Relaxed structures from a DFT study of Si on In's site next to a vacancy of P in InP (F-43m)

They can include metastable forms, forms that only their symmetry keeps from distorting, and reference structures, such as a clean host or a free molecule. Many lattices were held, and may come from another functional. Learned potentials proposed many of the starting structures, and made any amorphous part.

A supercell with the defect (107 In, 107 P and 1 Si atoms, charge +1, net moment 1 μB), relaxed in HSE06:
215
Lattice="0 0 17.7201 0 17.7203 0 -17.7203 0 0" pbc="T T T"
In -11.822 0.014 0.001
In -5.916 0.013 -0.001
In -0.008 0.004 0
In -14.789 2.972 0.009
In -8.848 2.973 0.009
In -2.954 2.96 0.005
In -11.819 5.914 0.008
In -5.864 5.958 0.016
In -8.852 8.869 0.008
In -8.877 14.785 -0.002
In -2.999 14.793 0.012
In -0.052 5.992 0.057
In -14.795 8.874 0.087
In -2.872 9.236 0.298
P -16.248 1.472 1.476
P -10.332 1.484 1.477
P -4.428 1.481 1.476
P -13.301 4.44 1.483
P -1.466 4.431 1.487
P -7.356 4.459 1.474
P -10.326 7.38 1.476
P -4.371 7.467 1.477
P -13.258 10.324 1.486
P -7.373 10.34 1.471
P -16.256 13.271 1.501
P -10.336 13.29 1.477
P -4.427 13.26 1.453
P -13.296 16.239 1.48
P -7.379 16.24 1.472
P -1.481 16.242 1.468
P -16.322 7.465 1.673
In -2.874 11.516 2.577
In -2.955 0 2.949
In -2.906 5.967 2.922
In -14.795 11.727 2.937
In -8.853 11.806 2.945
In -5.895 14.747 2.94
In -11.82 2.948 2.96
In 0.001 2.941 2.958
In -5.88 2.982 2.954
In -14.745 5.884 3.017
In -8.858 5.897 2.958
In -11.784 8.844 2.969
In -5.919 8.843 2.969
In -11.835 14.739 2.955
In -0.05 14.744 2.963
In -14.783 17.707 2.955
In -8.855 17.718 2.952
Si -17.591 8.733 3.079
P -1.537 13.112 4.246
P -1.287 7.468 4.342
P -16.322 10.143 4.345
P -4.371 10.333 4.344
P -13.293 1.455 4.429
P -7.362 1.479 4.42
P -1.475 1.468 4.43
P -16.232 4.395 4.447
P -10.328 4.413 4.433
P -4.379 4.482 4.416
P -13.253 7.367 4.45
P -7.396 7.376 4.44
P -10.326 10.335 4.435
P -13.341 13.239 4.416
P -7.376 13.279 4.42
P -16.267 16.219 4.417
P -10.341 16.227 4.42
P -4.418 16.224 4.413
In -2.904 8.89 5.846
In -0.052 11.755 5.822
In -2.938 14.669 5.809
In -14.753 2.921 5.927
In -8.844 2.941 5.909
In -2.944 2.962 5.896
In -17.665 5.892 5.922
In -11.785 5.881 5.933
In -5.894 5.912 5.903
In -14.747 8.798 5.929
In -8.858 8.857 5.916
In -11.819 11.803 5.9
In -5.863 11.797 5.856
In -14.787 14.746 5.898
In -8.855 14.755 5.897
In -11.81 17.703 5.906
In -5.89 17.71 5.896
In -0.007 17.702 5.905
P -4.379 7.399 7.335
P -16.28 13.229 7.317
P -1.493 16.187 7.327
P -16.254 1.457 7.389
P -10.334 1.467 7.381
P -4.419 1.478 7.372
P -13.287 4.416 7.398
P -7.37 4.432 7.384
P -1.468 4.444 7.372
P -16.232 7.369 7.418
P -10.328 7.381 7.4
P -13.302 10.327 7.376
P -7.356 10.336 7.357
P -1.467 10.323 7.383
P -10.339 13.282 7.374
P -4.416 13.273 7.36
P -13.304 16.227 7.373
P -7.38 16.242 7.371
In -5.88 8.858 8.832
In -14.79 11.804 8.841
In -8.848 11.805 8.839
In -0.007 14.739 8.819
In -5.896 14.761 8.836
In -2.943 17.7 8.829
In -11.804 2.942 8.87
In -5.894 2.953 8.86
In 0.001 2.955 8.857
In -14.753 5.886 8.892
In -8.843 5.906 8.872
In -2.945 5.918 8.852
In -11.819 8.853 8.866
In 0 8.855 8.873
In -2.953 11.808 8.854
In -11.818 14.759 8.853
In -14.77 17.706 8.862
In -8.853 17.715 8.855
P -13.299 1.472 10.339
P -7.383 1.481 10.33
P -1.487 1.483 10.327
P -10.333 4.434 10.343
P -4.419 4.444 10.333
P -7.361 7.394 10.332
P -1.476 7.385 10.343
P -16.248 10.335 10.34
P -10.332 10.334 10.327
P -4.428 10.334 10.33
P -13.31 13.281 10.318
P -7.385 13.293 10.316
P -1.475 13.286 10.326
P -16.264 16.226 10.318
P -10.343 16.244 10.326
P -4.43 16.248 10.317
P -16.255 4.425 10.354
P -13.293 7.386 10.356
In -11.815 0.001 11.813
In -5.901 0.009 11.804
In -0.001 0.013 11.801
In -14.771 2.95 11.828
In -8.854 2.957 11.817
In -2.942 2.984 11.833
In -11.809 5.908 11.831
In -5.891 5.917 11.825
In -0.008 5.91 11.832
In -14.783 8.858 11.827
In -8.855 8.861 11.815
In -2.956 8.864 11.815
In -11.822 11.811 11.798
In -5.917 11.814 11.8
In -0.007 11.813 11.81
In -14.775 14.766 11.803
In -8.861 14.77 11.799
In -2.957 14.771 11.794
P -16.265 1.492 13.31
P -10.342 1.484 13.291
P -4.429 1.492 13.287
P -13.304 4.442 13.309
P -7.382 4.443 13.293
P -1.494 4.49 13.35
P -16.267 7.397 13.317
P -10.34 7.395 13.309
P -4.418 7.401 13.313
P -13.295 10.33 13.296
P -7.38 10.338 13.295
P -1.481 10.343 13.293
P -16.251 13.286 13.293
P -10.349 13.295 13.273
P -4.446 13.306 13.271
P -13.305 16.25 13.286
P -7.393 16.259 13.275
P -1.487 16.26 13.274
In -8.876 11.816 14.748
In -3 11.802 14.742
In -17.718 14.798 14.738
In -14.774 0.009 14.769
In -8.861 0.013 14.765
In -2.957 0.017 14.763
In -11.817 2.961 14.776
In -5.896 2.976 14.773
In -0.008 2.994 14.796
In -14.786 5.917 14.786
In -8.854 5.916 14.778
In -11.834 8.857 14.795
In -5.895 8.873 14.788
In -0.051 8.85 14.79
In -14.76 11.819 14.763
In -11.817 14.777 14.758
In -5.924 14.78 14.754
In -2.94 6.006 14.867
P -7.384 1.494 16.243
P -1.476 1.485 16.249
P -10.336 10.333 16.245
P -13.29 13.289 16.247
P -7.423 13.315 16.22
P -1.537 13.331 16.206
P -16.251 16.242 16.249
P -10.35 16.261 16.24
P -4.445 16.263 16.23
P -13.309 1.492 16.254
P -10.339 4.442 16.253
P -16.278 4.498 16.303
P -4.417 4.456 16.262
P -13.34 7.399 16.293
P -7.375 7.395 16.256
P -16.255 10.31 16.263
P -4.426 10.357 16.274
P -1.536 7.566 16.42
In -17.612 11.996 17.536
In -11.8 11.819 17.714
In -5.942 11.85 17.683
In -14.761 14.771 17.715
